First-principles data

When the As(Ge) defect (7-fold site) in orthorhombic Pt3Ge2 (Cmcm, #63) (1 out of 12) is calculated with BEEF-vdW (remark: doubtful: it includes the strain energy of another functional's geometry), the energy of substitution is 0.51 eV.
When the Mo(W)⁰ defect (next to 4 Mo and 4 W) in tetragonal W3Mo (P4/mmm, #123) (32-atom supercell, W-rich conditions) is calculated with HSE06 (remark: doubtful: it includes the strain energy of another functional's geometry), the defect formation energy is 0.03 eV.
We ran rev-vdW-DF2 on the V(Ge)⁰ defect (site 3 of 3) in monoclinic IrGe2 (C2/m, #12) (supercell of 36 atoms) and found that its density of states N(E) averaged over approximately EF ± 0.4 eV is 0.415 states/eV per atom.
When the (10-10) surface of C14 TiZn2 (P63/mmc) (13.0 Å film) is calculated with r2SCAN, the net magnetization is 0.48 μB per atom.
When a β-Co2P2O7(110) slab (film thickness 15.0 Å) is calculated with PBEsol (remark: doubtful: the cell isn't fully relaxed), the net magnetization is 0.55 μB per atom.
When the (100) surface of TiAl2 (Pmmn) (4.6 Å film) is calculated with r2SCAN, the density of states N(E) averaged over approximately EF ± 0.2 eV is 1.058 states/eV per atom.
We ran rVV10 on monoclinic In3GaSe3S (Pm, #6) (remark: without LO-TO splitting) and found that its highest Γ-point phonon frequency is 287 cm^-1.
We ran r2SCAN on an orthorhombic VPd(100) slab (Pnma, #62) (film thickness 13.8 Å) and found that its net magnetization is 0.93 μB per atom.